DFT results

K2TlInCl8 (I-4), at 3 GPa | LDA | volume: 24.6 Å³ per atom
BaYSb (P4/nmm), on the lattice of BaCaSb | PBEsol | mean distance to the nearest neighbour: 3.331 Å | mean distance from the Y site to its 8 nearest neighbours: 3.326 Å
HgAsAlSeTe3 (P1) | PBEsol+D3(BJ) (remark: doubtful: it includes the strain energy of another functional's geometry) | energy of formation: -0.04 eV per atom
In3NbTe2 (I4/mmm) | r²SCAN | volume: 29.2 Å³ per atom